Computed values

K6W2O9 (Fm-3m, No. 225) was studied in r²SCAN, where its calculated bandgap equals 1.1 eV. Within HSE, Ho16Ga31Sb (Cm) (remark: 4f levels left out) is found to have a calculated bandgap of 0.0 eV. MnSn3O8 (Pmmm, No. 47) was studied in r²SCAN+rVV10, where its calculated bandgap equals 0.7 eV. GeTaF9 (R-3) was studied in r²SCAN+D4, where its calculated bandgap equals 5.5 eV. Within HSE, La2HfO5 (Pnma, No. 62) is found to have a calculated bandgap of 5.3 eV. Within r²SCAN, Sr2Ho3Ir4Ge4Si6 (P4/mbm, No. 127) (remark: 4f levels left out) is found to have a calculated bandgap of 0.0 eV. K7Ti4ON7 (Pmc21, No. 26) was studied in r²SCANh, where its calculated bandgap equals 2.8 eV. Sc5Ge4Se14 (C2/m, No. 12) was studied in r²SCAN+rVV10, where its calculated bandgap equals 0.0 eV. V5Cu4 (Fmmm, No. 69) was studied in r²SCAN, where its calculated bandgap equals 0.0 eV. Within HSE, Al3SbTe2 (P3m1, No. 156) is found to have a calculated bandgap of 1.3 eV. Within HSE, Rb2ZnBeFeTe4 (C2/c) is found to have a calculated bandgap of 1.8 eV. Sc2Sn3Br12 (R3c, No. 161) was studied in HSE, where its calculated bandgap equals 3.5 eV. Cs2HfSb2 (Ibam, No. 72) was studied in r²SCAN+rVV10, where its calculated bandgap equals 0.5 eV. Mg2Cd3SiO4(PO4)2 (I41/acd, No. 142) was studied in r²SCAN+rVV10, where its calculated bandgap equals 3.4 eV. Within an optimally tuned hybrid with spin-orbit coupling, NaAgAl2F8 (Amm2, No. 38) is found to have a calculated bandgap of 8.4 eV. BaCu2O2 (I41/amd, No. 141) was studied in HSE, where its calculated bandgap equals 2.6 eV. Within r²SCAN+rVV10, NiFeTh3N5 (C2/m, No. 12) is found to have a calculated bandgap of 0.0 eV. Mg16ReAs7N24 (Pm, No. 6) was studied in DD-r²SCANH with spin-orbit coupling, where its calculated bandgap equals 2.8 eV. Within r²SCAN, HfNTe (C2/m, No. 12) is found to have a calculated bandgap of 0.0 eV. Within r²SCAN, Ti2Mo2C3As2 (P-3m1) is found to have a calculated bandgap of 0.0 eV. Within r²SCAN, graphitic ZnO is found to have a calculated bandgap of 1.5 eV. Experimentally, ZnO (P63mc) has a band gap of 3.37 eV (300 K). Within r²SCAN, TiMoB3 (Cmcm, No. 63) is found to have a calculated bandgap of 0.0 eV. WGa2 (P6222, No. 180) was studied in r²SCAN, where its calculated bandgap equals 0.0 eV. Within HSE, CsMg4P3 (P4/mmm, No. 123) is found to have a calculated bandgap of 2.0 eV.